First-principles data

When the reaction Hf* + 4 F* + Ga(NMe2)3(g) → Hf vacancy + HfF3(NMe2)(g) + GaF(NMe2)2(g) at a top Hf atom (originally bonded to 6 F) on amorphous-phase HfF$_{4}$ (1.39 nm² surface cell) is calculated with HSE06-D3(BJ)//r²SCAN+rVV10 (remark: r2SCAN+rVV10 missed its lab check on which materials etch; one site of one small amorphous model), the overall reaction energy per atom removed is 3.08 eV. We ran RPBE//r²SCAN+rVV10 on the reaction Zr* + 4 F* + 4 SiBr4(g) → Zr vacancy + ZrBr4(g) + 4 SiFBr3(g) at a top Zr atom (originally bonded to 6 F) on β-ZrF4(100) (1.54 nm² cell) (remark: r2SCAN+rVV10 missed its lab check on which materials etch) and found that its overall reaction energy per atom removed is -0.25 eV. We ran HSE06-D3(BJ)//r²SCAN+rVV10 on the reaction Zr* + 4 F* + Hhfac(g) → ZrF3(hfac)(g) + HF(g) at the added Zr atom (originally bonded to 6 F) on β-ZrF$_{4}$(100) with one extra ZrF$_{4}$ unit (1.54 nm² surface cell) (remark: r2SCAN+rVV10 missed its lab check on which materials etch) and found that its overall reaction energy per atom removed is 1.56 eV. When the reaction Ga* + 3 F* + 3 CH4(g) → Ga vacancy + Ga(CH3)3(g) + 3 HF(g) at a top Ga atom (originally bonded to 5 F) on amorphous-phase GaF$_{3}$ (1.39 nm² surface cell) is calculated with ωB97M-V//r²SCAN+rVV10 (remark: r2SCAN+rVV10 missed its lab check on which materials etch; one site of one small amorphous model), the overall reaction energy per atom removed is 5.79 eV. We ran RPBE//r²SCAN+rVV10 on the reaction Hf* + 4 F* + 3 H(Me2amd)(g) → Hf vacancy + HfF(Me2amd)3(g) + 3 HF(g) (Me2amd = N,N'-dimethylacetamidinate) at a top Hf atom (originally bonded to 5 F and 1 O) on amorphous HfO2 with 6.7 F per nm² (1.19 nm² cell) (remark: r2SCAN+rVV10 missed its lab check on which materials etch; one patch of a glass that a learned potential made; the surface is metastable, as it has a lower form) and found that its overall reaction energy per atom removed is 3.90 eV. We ran rev-vdW-DF2//r²SCAN+rVV10 on the reaction Sc* + 3 F* + 2 SiI4(g) → Sc vacancy + ScFI2(g) + 2 SiFI3(g) at a top Sc atom (originally bonded to 6 F) on ScF3(100) at its sixfold site (1.62 nm² cell) (remark: r2SCAN+rVV10 missed its lab check on which materials etch; includes a rearrangement of the surface; the vacancy's form may be peculiar to r2SCAN+rVV10) and found that its overall reaction energy per atom removed is 3.87 eV. We ran r²SCAN+rVV10 on the reaction Zr* + 4 F* + 2 PMe3(g) → Zr vacancy + ZrF4(PMe3)2(g) at a top Zr atom (originally bonded to already come out onto the surface, 6.4 Å from its site, and has 6 F) on fluorinated monoclinic ZrO2(-111), with 18.0 F per nm² (in a rebuilt form of the surface, 1.33 nm² cell) (remark: not checked against measurements; the surface has many rebuilt forms, and lower ones may exist; the surface is metastable, as it has a lower form) and found that its overall reaction energy per atom removed is 0.87 eV. When the etch reaction 1/2 Y2O3(s) + 3 HCl(g) + PMe3(g) → YCl3(PMe3)(g) + 1.5 H2O(g) of periodic bulk crystal of Y$_{2}$O$_{3}$ (Ia-3) is calculated with HSE06-D3(BJ)//r²SCAN+rVV10 (remark: only r2SCAN+rVV10 has a lab check's verdict), the overall reaction energy per atom removed is -0.33 eV. When the reaction Al* + 3 F* + 2 Si(CH3)3(OCH3)(g) → Al vacancy + AlF(OCH3)2(g) + 2 SiF(CH3)3(g) at a top Al atom (originally bonded to 2 O and 2 F) on amorphous Al$_{2}$O$_{3}$ with 7.2×10¹⁴ F atoms/cm² (1.11 nm² surface cell) is calculated with rev-vdW-DF2//r²SCAN+rVV10 (remark: r2SCAN+rVV10 missed its lab check on which materials etch; one patch of a glass that a learned potential made; the surface is metastable, as it has a lower form), the overall reaction energy per atom removed is 2.71 eV. We ran HSE06-D3(BJ)//r²SCAN+rVV10 on the etch reaction AlF3(s) + 2 NH3(g) → AlF(NH2)2(g) + 2 HF(g) of periodic bulk crystal of AlF$_{3}$ (R-3c) (remark: only r2SCAN+rVV10 has a lab check's verdict) and found that its overall reaction energy per atom removed is 4.90 eV. We ran ωB97M-V//r²SCAN+rVV10 on the reaction Zn* + 2 F* + HCl(g) → ZnFCl(g) + HF(g) at the added Zn atom (originally bonded to 5 F) on ZnF$_{2}$ (110) with one ZnF$_{2}$ unit added (1.65 nm² surface cell) (remark: r2SCAN+rVV10 missed its lab check on which materials etch) and found that its overall reaction energy per atom removed is 1.72 eV. When the reaction Sn* + 4 F* + Al(CH3)3(g) → Sn vacancy + SnF3(CH3)(g) + AlF(CH3)2(g) at a top Sn atom (originally bonded to 6 F) on SnF4(001) (1.65 nm² cell) is calculated with HSE06-D3(BJ)//r²SCAN+rVV10 (remark: r2SCAN+rVV10 missed its lab check on which materials etch), the overall reaction energy per atom removed is 2.16 eV. When the reaction Zn* + 2 HCl(g) + PEt3(g) → Zn vacancy holding 2 H + ZnCl2(PEt3)(g) at a top Zn atom (originally bonded to 3 O) on unmodified (10-10) surface of B4-type (wurtzite) ZnO (1.34 nm² surface cell) is calculated with r²SCAN+rVV10 (remark: not checked against measurements), the overall reaction energy per atom removed is -2.41 eV. When the reaction Ni* + 2 Cl* + H2(g) → Ni vacancy + NiHCl(g) + HCl(g) at a top Ni atom (originally bonded to 5 Cl) on NiCl$_{2}$ surface with (10-14) orientation (1.44 nm² surface cell) is calculated with HSE06-D3(BJ)//r²SCAN+rVV10 (remark: r2SCAN+rVV10 missed its lab check on which materials etch), the overall reaction energy per atom removed is 4.74 eV. We ran HSE06-D3(BJ)//r²SCAN+rVV10 on the reaction Zr* + 4 F* + HBr(g) → Zr vacancy + ZrF3Br(g) + HF(g) at a top Zr atom (originally bonded to already come out onto the surface, 6.4 Å from its site, and has 6 F) on fluorinated m-ZrO$_{2}$(-111) with 18.0 F/nm² (with surface reconstruction, 1.33 nm² surface cell) (remark: r2SCAN+rVV10 missed its lab check on which materials etch; the surface has many rebuilt forms, and lower ones may exist; the surface is metastable, as it has a lower form) and found that its overall reaction energy per atom removed is 2.58 eV. We ran rev-vdW-DF2//r²SCAN+rVV10 on the etch reaction LaF3(s) + 2 HNMe2(g) → LaF(NMe2)2(g) + 2 HF(g) of periodic bulk crystal of LaF$_{3}$ (P-3c1) (remark: only r2SCAN+rVV10 has a lab check's verdict) and found that its overall reaction energy per atom removed is 6.88 eV. When the reaction Ga* + 3 HCl(g) + pyridine(g) → Ga vacancy holding 3 H + GaCl3(py)(g) (py = pyridine) at a top Ga atom (originally bonded to 3 O) on Ga$_{2}$O$_{3}$(010) (β phase, bare surface) (1.37 nm² surface cell) is calculated with r²SCAN+rVV10 (remark: not checked against measurements; the surface is metastable, as it has a lower form), the overall reaction energy per atom removed is -5.51 eV. We ran RPBE//r²SCAN+rVV10 on the reaction In* + 3 HCl(g) + en(g) → In vacancy holding 3 H + InCl3(en)(g) (en = ethylenediamine) at a top In atom (originally bonded to 5 O) on adsorbate-free In$_{2}$O$_{3}$(111) (bixbyite) (1.78 nm² surface cell) (remark: not checked against measurements; the last uptake includes an O atom's return to its site) and found that its overall reaction energy per atom removed is -2.72 eV. We ran HSE06-D3(BJ)//r²SCAN+rVV10 on the etch reaction CuCl2(s) + 2 CH3CN(g) → CuCl2(CH3CN)2(g) of periodic bulk crystal of CuCl$_{2}$ (C2/m) (remark: only r2SCAN+rVV10 has a lab check's verdict) and found that its overall reaction energy per atom removed is 0.72 eV. We ran r²SCAN+rVV10 on the reaction Co* + 2 Cl* + H(Me2amd)(g) → Co vacancy + CoCl(Me2amd)(g) + HCl(g) (Me2amd = N,N'-dimethylacetamidinate) at a top Co atom (originally bonded to 5 Cl) on CoCl$_{2}$ surface with (10-14) orientation (1.49 nm² surface cell) (remark: this method missed its lab check on which materials etch) and found that its overall reaction energy per atom removed is 2.94 eV. We ran ωB97M-V//r²SCAN+rVV10 on the reaction Y* + 3 F* + 3 HCl(g) → Y vacancy + YCl3(g) + 3 HF(g) at a top Y atom (originally bonded to 8 F) on YF$_{3}$ surface with (010) orientation (1.66 nm² surface cell) (remark: r2SCAN+rVV10 missed its lab check on which materials etch) and found that its overall reaction energy per atom removed is 6.77 eV. We ran HSE06-D3(BJ)//r²SCAN+rVV10 on the reaction Mg* + 2 Cl* + CH4(g) → Mg vacancy + MgCl(CH3)(g) + HCl(g) at a top Mg atom (originally bonded to 5 Cl) on MgCl2(10-14) (1.56 nm² cell) (remark: r2SCAN+rVV10 missed its lab check on which materials etch) and found that its overall reaction energy per atom removed is 5.65 eV. When the reaction Sr* + 2 F* + Al(CH3)3(g) → Sr vacancy + SrF(CH3)(g) + AlF(CH3)2(g) at a top Sr atom (originally bonded to 7 F) on SrF$_{2}$ surface with (111) orientation (1.29 nm² surface cell) is calculated with HSE06-D3(BJ)//r²SCAN+rVV10 (remark: r2SCAN+rVV10 missed its lab check on which materials etch), the overall reaction energy per atom removed is 7.28 eV. We ran r²SCAN+rVV10 on the reaction Ni* + 2 F* + 2 Al(CH3)3(g) → Ni vacancy + Ni(CH3)2(g) + 2 AlF(CH3)2(g) at a top Ni atom (originally bonded to 5 F) on NiF$_{2}$ surface with (110) orientation (1.20 nm² surface cell) (remark: this method missed its lab check on which materials etch; another spin state is close in energy) and found that its overall reaction energy per atom removed is 3.80 eV. When the etch reaction LaCl3(s) + HI(g) → LaCl2I(g) + HCl(g) of bulk LaCl3 (P63/m) is calculated with RPBE//r²SCAN+rVV10 (remark: only r2SCAN+rVV10 has a lab check's verdict), the overall reaction energy per atom removed is 1.54 eV. We ran HSE06-D3(BJ)//r²SCAN+rVV10 on the reaction Cu* + Hacac(g) → Cu vacancy holding 1 H + Cu(acac)(g) at a top Cu atom (originally bonded to 1 O) on bare Cu2O(111) (1.24 nm² cell) (remark: r2SCAN+rVV10 missed its lab check on which materials etch; its electronic state is in doubt) and found that its overall reaction energy per atom removed is 2.60 eV. We ran HSE06-D3(BJ)//r²SCAN+rVV10 on the reaction Al* + 3 F* + H2(g) → Al vacancy + AlHF2(g) + HF(g) at a top Al atom (originally bonded to 4 F and 2 O) on amorphous AlOF (in a rebuilt form of the surface, 1.39 nm² cell) (remark: r2SCAN+rVV10 missed its lab check on which materials etch; one site of one small amorphous model) and found that its overall reaction energy per atom removed is 6.72 eV.